Simulation summary

crystal, space group, functional, result
Br₃LiPb, Cmcm, DFT-r2SCAN, density 5.65 g/cm^3; formation energy ΔEcp relative to the most competing phases 8 meV per atom; cohesive energy per atom 3.01 eV atom⁻¹
Cs₂IInO₆, R3̄m, r2SCAN+rVV10, mean atomic volume 16.0 A^3/atom